Simulation summary

[MACE-MPA-0 (machine-learned potential)] Hf2BC3 (Imm2): mean atomic volume = 9.2 Å³/atom
[Stillinger-Weber (force field)] Cd5S4Te (I-4m2): mean atomic volume = 26.5 Å³/atom
[GGA-PBEsol] Sr4Pd2LiCuAs4 (Imm2): mean atomic volume = 22.9 Å³/atom
[r²SCAN] Zr5Mo (P4/mmm): mean atomic volume = 21.8 Å³/atom